First-principles data

nitrided SiO2 layer on (110)-oriented Si, O atom (bonded to 2 Si at 1.63 to 1.64 Å with an angle of 144°; 3.4 Å from the defect's centre; 0.5 Å into the amorphous SiO2 from the interface) at a Si dangling bond (backed by three Si, a centre of the Pb family) (charge +1; 1.3 Å into the Si from the interface) in a stack | HSE06 ΔSCF (remark: atoms' shifts narrowly missed their lab check; one small model of the interface) | core-level O 1s binding-energy shift (relative to the same atom without the defect) 0.48 eV
F-covered InP(110) at a coverage of 20.4 F atoms/nm², starting from the clean surface, reaction F(g) → F(surface), 1.47 nm² surface cell | HSE06//r²SCAN+rVV10 (remark: r2SCAN+rVV10 missed its lab check on metals; a rebuilt layer, which a real surface needn't reach) | mean reaction energy (from zero up to this coverage) -4.09 eV
(0001) face of beta-Si3N4 bearing 6.0 NH2 and 6.0 NH species per square nanometre, C atom (in C4H10AlO; bonded to 3 H and C; one of 2 alike) of the adsorbed product of the step N-H* + AlMe2(OiPr) → N-AlMe(OiPr)* + CH4, adsorbate coverage of 0.67 per nm² | r²SCAN+rVV10 (remark: the product may have lower forms) | bond length C-H 1.09 Å | bond length C-C 1.53 Å | height above the adsorbate-free surface's top heavy atom 2.2 Å
reaction 3 Ni(acac)2(g) + AlCl3(g) + 9/2 H2(g) → Ni3Al(s) + 6 CH3CCC(CH3)O(g) + 3 HCl(g) + 6 H2O(g), acac: acetylacetonate | optB88-vdW//rev-vdW-DF2 (remark: this method missed its lab check, putting depositions too far uphill) | electronic reaction energy 13.20 eV | reaction free energy with each gas at 1 bar (200 °C) 6.33 eV | reaction free energy with each gas at 1 bar (300 °C) 4.91 eV | reaction free energy with each gas at 1 bar (400 °C) 3.51 eV
Mg-substituted Pbca HfO2 (antipolar orthorhombic), Mg/(all cations) = 3.12%, compensating O vacancy site fraction = 1.56%, coherent with the (111) plane of the polar phase at -2% biaxial strain, in its own most stable orientation, one SQS supercell (Hf31MgO63) | r²SCAN+rVV10 (remark: not checked against measurements) | computed band gap (counting any defect levels) 4.35 eV
bare TiN(100), inhibitor layer of ethanol (bound by EtOH → C2H5O* + ½ H2), 1.78 nm² cell | rev-vdW-DF2//r²SCAN+rVV10 (remark: r2SCAN+rVV10 missed its lab check on layers' densities and losses) | reaction energy per added molecule (from 0 to 0.6 per nm²) -1.22 eV | reaction energy per added molecule (from 0.6 to 1.1 per nm²) -1.30 eV | reaction energy per added molecule (from 1.1 to 2.2 per nm²) -1.35 eV | reaction energy per added molecule (from 2.2 to 2.8 per nm²) -1.34 eV | reaction energy per added molecule (from 2.8 to 3.9 per nm²) -1.42 eV | reaction energy per added molecule (from 3.9 to 4.5 per nm²) -1.40 eV
the reaction Ni(Me-amd)* + H* → Ni* + HMe-amd* on Ni-terminated δ-Ni2Si(100) (axes b < a < c), HMe-amd: N,N'-dimethylacetamidine, Me-amd: N,N'-dimethylacetamidinate | rev-vdW-DF2 (remark: this method puts whole depositions too far uphill) | reaction energy (each species adsorbed separately) 0.03 eV
the gas-phase dissociative ionization e⁻ + AlMe2Br → AlMe2⁺ + Br + 2 e⁻ | B2GP-PLYP-D3(BJ)//ωB97X-D3(BJ) (remark: not checked against measurements) | thermochemical threshold energy at 0 K 10.64 eV